According to DFT (r2SCAN), CuAu-ordered AlGaAs2 (space group P-4m2) has an energy of mixing from AlAs and GaAs in the F-43m structure of 3.522 meV/atom.